Simulation summary

[AM05] PdNiSi2 in No. 31, (010) slab, 16.0 Å thick: calculated band gap = 0.00 eV
[PBEsol] Ru4IrCu3Al6 in Amm2, Sn substituting for Al (site 2 of 6), 8.33% Sn: density of states within about 0.4 eV of the Fermi energy = 0.500 states/eV per atom
[PBE+D3(BJ)] BiSb3Te6 in No. 8, atomically thin sheet, 2 ML: mean NN distance = 2.901 Å, height difference Δz between the highest and lowest atoms = 9.771 Å, average interlayer distance d = 6.132 Å
[rev-vdW-DF2] α-SnSe in No. 62, atomically thin sheet, 1 layer thick: cleavage energy = 0.50 J m⁻²
[PET-OMAD-S (machine-learned potential)] ordered Na0.5Li0.5AlSe2 in No. 20, (110) slab, 13.2 Å thick: specific surface energy = 0.29 J m⁻²
[PBEsol] ZrGa3 in No. 139, (100) slab, 3.9 Å thick: density of states within about 0.2 eV of the Fermi energy = 0.731 states/eV per atom
[r2SCAN] AgTaS3 in Cmcm, neutral Ta-on-Ag antisite, 30-atom cell, from the pure elements (remark: doubtful: it includes the strain energy of another functional's geometry): formation enthalpy = 1.32 eV
[PBE] WSi2, (001)-oriented film, ~8 Å thick, outermost Si replaced by Ge: mean NN distance = 2.635 Å, height difference Δz between the highest and lowest atoms = 6.839 Å, separation between a replacement atom and the closest atom in the rest of the thin film = 2.741 Å
[HSEsol] PtS2 in No. 164, atomically thin sheet, 1 layer thick: calculated direct band gap = 2.829 eV
[PW91] NbMo2 in Fmmm, (100) surface, 8.0 Å film (remark: doubtful: it includes the strain energy of another functional's geometry): specific surface energy = 3.05 J m⁻²
[MACE-MPA-0 (machine-learned potential)] YCu2 in Imma, neutral Y vacancy, 24-atom cell, Y-rich: formation enthalpy = 2.84 eV
[PBE] α-LiAlO2, (11-20) slab, 4.2 Å thick: ionization potential (IP) = 5.26 eV